## BaTiN₂ in I-42d, No. 122
r2SCAN+D3(BJ)-ATM results
volume: 16.9 Å³ per atom

## NaGeSb in P3m1, No. 156
PET-MAD-S 1.6+D3(BJ) (machine-learned potential) results
elastic constant C44: 15.88 GPa
Poisson's ratio (Hill average): 0.256
longitudinal speed of sound in a polycrystal: 3.556 km/s
transverse speed of sound in a polycrystal: 2.038 km/s
elastic Debye temperature: 225.6 K

## K₂BaTa₂O₇ in I4/mmm, No. 139
DFT-LDA results
mean electron effective mass: 0.42 electron masses

## ZrTiPdIn in P4mm
HSE06 hybrid DFT results
remark: doubtful: it includes the strain energy of another functional's geometry
formation energy: -0.43 eV per atom

## RuPd3 in Pm-3m
PET-OMat-S (machine-learned potential) results
lowest optical phonon at the zone centre (negative if imaginary): 141.9 cm⁻¹

## Pb₄CdSe₂Te₃ in R3m, No. 160
HSE06 hybrid DFT results
lowest optical phonon at the zone centre (negative if imaginary): 26.05 cm⁻¹

## RbNa₂H₃ in Immm, No. 71
r2SCAN meta-GGA results
formation energy: -0.26 eV per atom

## ordered ZnS₀.₈Te₀.₂ in R3m, No. 160, P = 3 GPa
HSE06 hybrid DFT results
volume: 20.8 Å³ per atom

## HfPtSi in F-43m, No. 216
M11-L results
hole mass (harmonic mean over directions): 0.442 m_e

## Al2Si2S5O in Cm
DFT (PBEsol) results
volume: 17.4 Å³ per atom

## MoRh₂Zn in Pmmm, No. 47
optB86b-vdW results
calculated band gap: 0.00 eV

## LiLuSeTe in P3m1
DD-PBE0 results
calculated band gap: 2.54 eV